Computed values

Substitutional yttrium on the lead site (Y_Pb) in clausthalite (PbSe) (1 in every 16 substituted) was studied in AM05 (remark: doubtful: it includes the strain energy of another functional's geometry), where its substitution energy E_sub equals -2.63 eV.